First-principles data

Ca2Mn2AuP3 (P3m1) / r²SCAN+rVV10 / largest atomic magnetic moment 3.84 μB / magnetisation μ0M 0.01 T / unsigned degree of spin polarisation at EF 42 % / energy advantage of parallel spin alignment over the best alternative arrangement -369.9 meV per magnetic atom